DFT results

At the r2SCAN level, CrCa2N3 (P-1) shows a heat of formation of -1.2 eV per atom.

At the r2SCAN level, CuAuTe (Cmcm) shows a heat of formation of 0.0 eV per atom.

According to MS2, NbSn2S6 (P-31m) (remark: doubtful: it includes the strain energy of another functional's geometry) has a heat of formation of -0.6 eV per atom.

At the r2SCAN+D3(BJ) level, PAt3 (R-3) shows a heat of formation of -0.2 eV per atom.